[r2SCAN+rVV10 + transition-state theory with a kT/h prefactor] dangling bond of N3≡Ga• type near the SiO2 interface with both polar faces of Al0.25Ga0.75N, 0.6 Å into the Al0.25Ga0.75N from interface 1, the metal face, (0001), of Al0.25Ga0.75N against SiO2, total charge 0, reaction: among the atoms of Ga• + HF, a step that breaks O-H and forms O-H (remark: one path at one site in one model; a more direct path may be much lower; more than one step, with one saddle converged; the reactants have a lower arrangement; not checked against measurements): lg(kf/s⁻¹), ZPE-corrected, at 125 °C = 2.7, lg(kf/s⁻¹), ZPE-corrected, at 400 °C = 7.1
[r2SCAN] amorphous In-Ga-Zn-O (In:Ga:Zn = 10:1:1), H atom (of a hydroxyl; nearest O at 0.994 and 1.68 Å; its O has Zn at 1.98 Å (which has 5 O), Zn at 2.11 Å (4 O), In at 2.28 Å (5 O)) at an O vacancy holding two H (charge +2; as one H on metal and a hydroxyl; the missing O was bonded to 2 In, 1 Ga and 1 Zn; nearest metals In at 2.1 Å, Zn at 2.2 Å, In at 2.2 Å, Ga at 2.4 Å and Ga at 3.7 Å) (remark: such values missed their lab check, which had only other elements; a learned potential made the glass): ²H quadrupolar coupling constant (C_Q) = 0.207 MHz, quadrupole asymmetry parameter η = 0.04
[HSE06] GaN (gallium nitride), B_{N}, q = +4, off-site relaxation to a geometry resembling B_i + neighboring vacancy (remark: from a small supercell, whose images affect the defect strongly): d(B–N) for the nearest N atom among the neighbours of B and of its original site = 1.49 Å, interatomic distance from B to each of its 2nd to 3rd nearest N among the neighbours of B and of its original site = 1.50 Å, interatomic distance from B to each of its 3 nearest Ga among the neighbours of B and of its original site = 2.26 Å, B–Ga distance (4th to 5th nearest Ga among the neighbors of B and of its initial site) = 2.66 Å, boron–gallium separation for the 6th closest Ga in the combined coordination environment of B and its unrelaxed site = 4.16 Å, boron–gallium separation for the 7th closest Ga in the combined coordination environment of B and its unrelaxed site = 4.86 Å
[r2SCAN+rVV10//rev-vdW-DF2] (CH3)3CN_ad on the Si-terminated (112) facet of tetragonal MoSi2 in the presence of 16.9 preadsorbed silicon atoms per nm², in-plane cell area 1.24 nm² (remark: the same calculation in rev-vdW-DF2 missed its lab check on clean surfaces; the surface itself rearranges; the layer rearranges into a lower form than its reference): formation energy relative to CH4(g), NH3(g) and H2(g) = 1.56 eV, weakening of adsorption relative to the clean surface (positive if weaker) = -0.50 eV